crystal  space group  system  functional  remark  result
InAgTe2  P-421m  (100) surface, 14.7 Å film  DFT-PBEsol  doubtful: it includes the strain energy of another functional's geometry  surface energy 0.18 J/m2
NiTiCl6  R3  two-dimensional crystal, N = 2 layers  rev-vdW-DF2  -  largest spin moment on one atom 1.391 μB
YSc2InN4(100) surface  I-4m2  slab thickness = 6.9 Å  revTPSS  -  ionization energy 3.64 eV
Cr2Br5Cl  -  two-dimensional crystal  DFT-PBE  -  largest spin moment on one atom 2.730 μB
Na2CuF4  P21/c  -  DFT (LDA)  -  largest spin moment on one atom 0.692 μB
tetragonal cesium superoxide(001) surface  I4/mmm  slab thickness = 7.1 Å  DFT-PBE  -  surface energy 0.12 J/m2
NaBi  P4/mmm  (110) surface, 12.0 Å film  DFT-PBEsol  -  density of states within about 0.2 eV of the Fermi level 0.549 states/eV per atom
delta-tungsten mononitride(11-20) surface  -  slab thickness = 14.3 Å  WC  -  calculated band gap 0.00 eV
InGa2Al3N6  P3m1  Si at the Al position (site 2 of 3), 1 in every 9 substituted  DFT (LDA)  -  calculated widest gap near the Fermi level 0.630 eV; calculated gap between filled and empty levels 0.000 eV
Ti2InC  P63/mmc  (11-20) surface, 4.7 Å film  DFT-PBEsol  -  mean distance to the nearest neighbour 2.248 Å; distance between the film's outermost nuclei 3.179 Å; shortest distance between two atoms 1.999 Å
ZrGa2-type TiAl2  -  -  DFT (LDA)  -  density of states within about 0.2 eV of the Fermi level 0.426 states/eV per atom
Sc3AlInN5  P2/m  -  DFT-PBE  doubtful  mean electron effective mass 0.49 m_e